DFT results

Sc4Ni2ZnGa [No. 166], (10-10) slab, 6.6 Å film / DFT (r2SCAN) / work function: 3.34 eV